{"compound": "V2TiSiC4", "space_group": "P3m1, No. 156", "system": "uniaxial strain ∥ [0001]: +0.75%", "method": "WC", "V/N [Å3/atom]": 11.4}
{"compound": "Ru-Pt-Ag compound RuPt2Ag", "space_group": "P4/mmm, No. 123", "method": "PBEsol", "bulk resistivity × MFP, directional mean [10⁻¹⁶ Ω m²]": 6.683, "product of resistivity and electron mean free path in the ab plane [10⁻¹⁶ Ω m²]": 5.648, "ρλ product along [001] [10⁻¹⁶ Ω m²]": 10.55, "ν (Hill average)": 0.320, "longitudinal wave speed c_L in a polycrystal [km s⁻¹]": 4.647, "polycrystalline transverse sound velocity [km s⁻¹]": 2.393}